Simulation summary

Ag9Cu [Pmmm]; DFT-PBEsol; calculated band gap E_g 0.0 eV
Hg4STe3 [P-4m2], Zn substituting for Hg (next to 4 Te), 1 in 16; DFT-PBEsol; energy of substitution -0.5 eV
tetragonal V-Ru-Ir compound V₄Ru₄Ir₅ [I4/m], (100) surface, thickness t = 9.7 Å; DFT-PBEsol; mean NN distance 2.497 Å; height difference between the highest and lowest nuclei in the film 8.927 Å; shortest nearest-neighbor distance 2.423 Å
monoclinic Fe-Ir-Ga compound Fe₅Ir₆Ga [C2/m]; DFT-PBEsol (remark: not the ground state); magnetic moment 0.9 μB/atom
La2Fe2Al2C [C2/m], (010) surface, 4.2 Å film; HISS+SOC; work function φ 3.2 eV
zircon-type TmVO₄; PBEsol+SOC; largest local magnetic moment (spin contribution) 1.682 μB; magnitude of the largest atomic orbital magnetic moment 2.835 μB
monoclinic Mg₂VI₆ (magnesium vanadium iodide) [C2/m]; rVV10; volume 34 A^3/atom
tetragonal MgGa₂SiAs₄ [I-42m], (100) surface, thickness t = 11.5 Å; DFT-PBEsol; work function φ 4.3 eV
trigonal Ga₄Al₂P₃Sb₃ [P3m1], In at the Ga position (site 4 of 4), substitution level 1/12; r2SCAN+D3(BJ); calculated gap between the highest occupied and lowest unoccupied levels 0.055 eV
La2FeIr4Ge3 [P-4m2], neutral Ir-on-La antisite, 30-atom cell; PBEsol+DMFT (remark: not the ground state); largest local d moment surviving at long times in the paramagnet 2.527 μB; largest instantaneous d-shell magnetic moment 2.760 μB
RhNi5In3Sn3 [Pmm2], neutral Sn vacancy (next to 3 In, 4 Ni and 2 Rh), 24-atom cell, from the pure elements; DFT-r2SCAN; energy of formation 1.9 eV
trigonal In₅AlP₂As₄ [P3m1], neutral As monovacancy (site 4 of 4), 48-atom cell, μ_i = μ_i(pure element); DFT-r2SCAN (remark: doubtful); energy of formation 2.9 eV